Crystal	Symmetry	Case	Theory	Remark	Result
hydroxylated α-cristobalite SiO2(101) (single silanols, 4.9 OH/nm²)	-	O atom (in a molecule with no bond to the surface; bonded to H and C; accepting an H bond from O, donating an H bond to O) of intact adsorbed acetylacetone (enol), adsorption density 0.61 nm⁻²	HSE06 ΔSCF on r²SCAN+rVV10 geometries	not checked against measurements	core-level O 1s binding-energy shift (relative to O bonded to H and C in gaseous Hacac) 0.54 eV
A-lanthanum sesquioxide	-	titanium-on-lanthanum substitution, charge +1, atom: O with 5 La at 2.43 to 2.81 Å, 3.5 Å from the defect	PBEsol ΔSCF on r²SCAN geometries	such values missed their lab check	O 1s binding energy shift with respect to the corresponding site in the pristine bulk -0.16 eV; ΔEB(O 1s) relative to the perfect-crystal O site average -0.42 eV
bilayer of a-Al2O3 on top of a-Si3N4	-	O atom (bonded to 2 Si at 1.61 to 1.69 Å with an angle of 139°; 0.6 Å into the amorphous Si3N4 from the interface) in a stack	r²SCAN ΔSCF on HSE06 geometries	atoms' shifts narrowly missed their lab check; one small model of the interface; the band offset between the layers probably has the wrong sign	ΔBE(O 1s) vs. the amorphous Al2O3 interior mean 0.50 eV
non-crystalline In–Ga–Zn oxide with [In]:[Ga]:[Zn] = 1:3:2	-	O atom (neighbours Ga at 1.98 Å (which has 5 O), Zn at 1.98 Å (4 O), Ga at 2.02 Å (3 O), Zn at 2.05 Å (4 O); 3.27 Å from the defect) at an O vacancy holding one H (charge -1; as H on metal; the missing O was bonded to 1 In, 1 Ga and 2 Zn; nearest metals Zn at 1.4 Å, Ga at 1.6 Å, Zn at 2.3 Å, In at 2.4 Å and Ga at 3.4 Å)	LAK ΔSCF on r²SCAN geometries	not checked against measurements; a learned potential made the glass; it may ionize in a larger cell; metals trap two of the electrons, and in HSE06 such forms are almost never as stable as charge +1; without the cell's charged background, about 0.2 eV higher per unit of positive charge	O 1s XPS binding energy shift vs. the mean over O atoms in the defect-free film 0.07 eV
beta-Ga2O3	C2/m	Mg on Ga's site next to a vacancy of O, charge -1, on the O site with 3 Ga at 1.84 to 1.94 Å and the Ga site with 6 O at 1.94 to 2.07 Å, atom: O with 2 Ga at 1.81 to 1.91 Å and 1 Mg at 1.97 Å, 2.0 Å from the defect	PBEsol ΔSCF on r²SCAN geometries	such values missed their lab check	O 1s binding energy shift with respect to the corresponding site in the pristine bulk -0.76 eV; ΔEB(O 1s) relative to the perfect-crystal O site average -0.98 eV
α-aluminum(III) oxide	-	nitrogen-on-oxygen substitution, charge -1, atom: O with 4 Al at 1.81 to 2.01 Å, 2.6 Å from the defect	PBEsol ΔSCF on r²SCAN geometries	such values missed their lab check	O 1s core-level binding energy shift from the defect-free crystal -0.73 eV
(111)-oriented CoSi2 with a bare surface ending in the atomic planes Si, Co, Si	-	O atom (in C2F3O; bonded to C, and to Si of the surface) of reacted CF3COOH (split into OH (on Co and Si) and C2F3O (on Co and Si)), adsorption density 0.91 nm⁻²	RPBE ΔSCF on r²SCAN+rVV10 geometries	not checked against measurements; other products may be lower	ΔEB(O 1s) relative to C-bonded O in CF3COOH gas with the surface's pre-adsorption work function added -2.47 eV
SiO2/Si(001) interface	-	O atom (bonded to 2 Si at 1.62 Å with an angle of 132°; 3.8 Å from the defect's centre; 3.0 Å into the amorphous SiO2 from the interface) at a Si dangling bond (backed by three Si, a model of the Pb1 centre) with added Cl (charge 0; at the interface) in a stack	HSE06 ΔSCF	atoms' shifts narrowly missed their lab check; one small model of the interface	XPS binding-energy shift of O 1s from the same atom's defect-free value -0.15 eV
amorphous InGaZnO4	-	O atom (of those within 4 Å) whose 1s level changes most at an O vacancy (charge 0)	HSE06 ΔSCF on r²SCAN geometries	not checked against measurements; a learned potential made the glass; some sites may ionize in a larger cell; some sites include a lasting rearrangement of the glass	O 1s core-level shift (CLS) averaged over the 5 sites with 1 In, 1 Ga and 2 Zn as bonded neighbours, referenced to the mean O binding energy in the defect-free film 0.21 eV; average O 1s binding energy of the 4 sites bonded to 1 In and 3 Zn minus the average for O in the defect-free film -0.34 eV
W(110) (clean surface)	-	O atom (bonded to C, and to 2 W of the surface; one of 2 alike) of intact adsorbed tricarbonyl(2,3-dimethylbutadiene)ruthenium, adsorption density 0.88 nm⁻²	r²SCAN ΔSCF on r²SCAN+rVV10 geometries	not checked against measurements; at best metastable, as a reacted form is lower	ΔEB(O 1s) with Φ of the adsorbate-free surface added, referenced to the O site bonded to C in gaseous Ru(2,3-dimethylbutadiene)(CO)3 -2.85 eV; initial-state part of the O 1s shift (relative to O bonded to C in gaseous Ru(dmbd)(CO)3, after adding the adsorbate-free surface's work function) 0.20 eV; final-state (screening) part of the O 1s shift (relative to O bonded to C in gaseous Ru(dmbd)(CO)3, after adding the adsorbate-free surface's work function) -3.05 eV
bare (100) face of MgO	-	O atom (bonded to C, and to Mg of the surface) of intact adsorbed HCOOH, adsorption density 0.71 nm⁻²	HSE06 ΔSCF on r²SCAN+rVV10 geometries	not checked against measurements; at best metastable, as a reacted form is lower	EB(O 1s) − EB(O 1s, O bonded to C in HCOOH gas) -3.92 eV
bilayer of a-Al2O3 on top of a-In3GaZn2O8	-	O atom (bonded to 2 Al at 1.79 to 1.80 Å, 1 Zn at 2.02 Å and 1 In at 2.41 Å; 3.2 Å from the defect's centre; 0.7 Å into the amorphous In3GaZn2O8 from the interface) at an O vacancy with added NH (charge +3; spin moment 1 μB; 1.0 Å into the amorphous In3GaZn2O8 from the interface) in a stack	r²SCAN ΔSCF on HSE06 geometries	atoms' shifts narrowly missed their lab check; one small model of the interface; the mean of any spin-split line; includes a wider rearrangement of the stack; atoms move off their sites	XPS binding-energy shift of O 1s from the same atom's defect-free value 1.63 eV